Computed values

When RhSi (110) (Pnma) (outer planes as cut: Rh2/Si/Si/Rh2 at depths of 0.0/0.5/0.9/1.4 Å, axes: 5.6 × 3.1 × 6.4 Å) is calculated with r²SCAN+rVV10//rev-vdW-DF2 (remark: not checked against measurements), the surface energy (at mid-range chemical potentials) is 2.53 J m⁻².
We ran optB88-vdW//rev-vdW-DF2 on CHNH(a) → CH(a) + NH(a) at the Al-terminated Al$_3$Ti(110) surface (remark: not checked against measurements) and found that its energy of reaction with all species adsorbed separately is -1.18 eV.
When an ordered monolayer of the phosphonic acid C18H39O3P (R-PO(OH)2 → RPO3H* + H*, R = octadecyl, H* on a surface anion) on clean (101) facet of anatase-phase TiO$_2$ (surface density 2.58 molecules per nm², 1 in each cell) is calculated with rev-vdW-DF2 (remark: this kind of calculation missed its lab check; such changes were mostly too negative), the vacuum level shift ΔE$_{vac}$ on coating, excluding band bending is -1.35 eV.
We ran a collision-limit estimate on PBE0-D3(BJ) on the gas-phase reaction MoCl3(NH2)2 → MoCl2(NH2)2 + Cl (remark: not checked against measurements) and found that its log10 of an upper bound on the high-pressure rate constant in s⁻¹ at 200 °C is -13.2, its log10 of an upper bound on the high-pressure rate constant in s⁻¹ at 300 °C is -7.8 and its log10 of an upper bound on the high-pressure rate constant in s⁻¹ at 400 °C is -4.0.